DFT results

tetragonal NbF5 [P4/n], at 3 GPa / vdW-DF / electron band mass: 3.06 m_0
BrI [Cmcm], -3% biaxial strain in the (001) plane / PET-MAD-S 1.6+D3(BJ) (machine-learned potential) (remark: doubtful: it relaxed to a cell whose proportions differ from the given one's by over 8%) / strain energy per atom: 2.611 meV/atom / average in-plane stress (σxx + σyy)/2 (tensile > 0): -0.403 GPa